Computed values

Crystal  Space group  System  Theory  Electronic DOS in a window of about ±0.4 eV centered on the Fermi energy [states/eV per atom]
Hf₃N₄Zr₂  C2/m  nitrogen-site carbon (CN) (next to 5 Hf and 1 Zr), x_C = 12.5%  DFT-HSE06  0.319